Simulation summary

* Hf7Zn (Fmm2): DFT-r2SCAN density 12.81 g/cm³, energy above competing phases 73 meV/atom, cohesive energy 5.75 eV/atom, states at Fermi level 0.68 per eV per atom